Computed values

the gas-phase dissociative electron attachment e⁻ + CF2I2 → CFI2 + F⁻ | B2GP-PLYP-D3(BJ)//ωB97X-D3(BJ) (remark: not checked against measurements) | thermodynamic energy threshold E_thr at 0 K: 1.26 eV
CaAg2 (Imma, no. 74), r²SCAN geometry, a < b < c setting | HSE06 + Boltzmann transport with a constant mean free path (remark: the same calculation in r2SCAN missed its lab check) | apparent Hall density at T = 295 K based on the magnitude of the average R_H: 1.56 ×10²² cm⁻³ | 295 K Hall mobility per nm of MFP: 2.71 cm2/V·s
amorphous indium-zinc oxide (1:5 In:Zn), Zn atom (bonded to 3 O; to 4 O without the defect; 2.49 Å from the defect) at an O vacancy (charge 0; the missing O was bonded to 4 Zn; nearest metals Zn at 1.4 Å, Zn at 1.7 Å, Zn at 2.1 Å, Zn at 2.5 Å and Zn at 3.6 Å) | r²SCAN (remark: not checked against measurements; a learned potential made the glass; with the core hole its sign may differ) | initial-state zinc 1s core-electron binding energy minus its mean value in the film without defects: 1.07 eV | Zn 1s binding energy shift without final-state effects, relative to the same atom in the absence of the defect: 0.65 eV
third transition state in the aqueous cleavage of the Si-N bond of Si(NH2)2F-NHSiH3 (a cluster model of silicon nitride) by H2O2 (keeping its O-O bond), 3 further explicit waters, etchant at 1 mol/L, associative path; at this point: 2 H transfers | ωB97M-V/SMD//B3LYP-D4 | Wiberg bond index of the Si–N bond to the leaving group: 0.80 | IAO-derived charge of the silicon center: 1.81 e | q_IAO(leaving N): -1.17 e